First-principles data

CH3CCHCCH3 adsorbate on the aluminum-terminated (001) face of θ-CuAl2 by r2SCAN+rVV10//rev-vdW-DF2 (remark: the same calculation in rev-vdW-DF2 missed its lab check) → energy of formation from CH4(g) and H2(g) 4.89 eV
AlBrCl3 on the Al-terminated (110) surface of Al3Ti by rev-vdW-DF2 (remark: this method missed its lab check; some starts fell apart, so it may be short-lived) → formation energy (reference phases: Al(s), HBr(g), HCl(g), H2(g)) -5.84 eV